We ran r2SCAN on AgBC₄P₂N₂ (space group Cmm2, #35) and found that its ρ is 1.898 g/cm^3, its average nearest-neighbor distance ⟨d_NN⟩ is 1.456 angstrom, its cell parameter a is 8.186 angstrom, its b-axis lattice constant is 9.166 angstrom, its c is 5.987 angstrom and its mean nearest-neighbor distance d_NN(N) is 1.151 angstrom. We ran r2SCAN on KGeAs (space group P6₃mc, #186) and found that its ρ is 3.793 g/cm^3, its average nearest-neighbor distance ⟨d_NN⟩ is 2.802 angstrom, its cell parameter a is 3.892 angstrom, its c is 12.46 angstrom and its mean As-site bond distance (CN = 3) is 2.546 angstrom. When Sc₄S₃O₅ (space group Cm, #8) is calculated with r2SCAN, the ρ is 3.042 g/cm^3, the average nearest-neighbor distance ⟨d_NN⟩ is 1.943 angstrom, the cell parameter a is 16.04 angstrom, the b-axis lattice constant is 3.498 angstrom, the c is 7.497 angstrom and the lattice parameter β (conventional cell) is 112.5 °. We ran PBEsol on ZnPdY₂O₆ (space group R-3, #148) and found that its ρ is 6.408 g/cm^3, its average nearest-neighbor distance ⟨d_NN⟩ is 2.038 angstrom, its cell parameter a is 5.558 angstrom, its c is 12.95 angstrom and its mean Y-site bond distance (CN = 3) is 2.208 angstrom.